Computed values

DFT (PBE) predicts that ClLu3O4 (R-3m) has a ΔHf of -3.25 eV atom⁻¹.
DFT (PBE) predicts that HMnSiZr (P4/nmm) (NM calculation) has a ΔHf of -0.51 eV atom⁻¹.
DFT (PBE) predicts that F9InZr2 (P321) has a ΔHf of -3.38 eV atom⁻¹.
r2SCAN meta-GGA predicts that Be2Lu (Fd-3m) has a ΔHf of 0.00 eV atom⁻¹.
r²SCAN+rVV10 predicts that AsKTe2 (R-3m) has a ΔHf of -0.47 eV atom⁻¹.
r2SCAN meta-GGA gives Ba2Cl2O2Zn (I4/mmm) a ΔHf of -2.55 eV atom⁻¹.
r2SCAN meta-GGA gives HgInMgPd3 (P4mm) a ΔHf of -0.51 eV atom⁻¹.
optB86b-vdW predicts that CuScSn (P6_3mc) has a ΔHf of -0.58 eV atom⁻¹.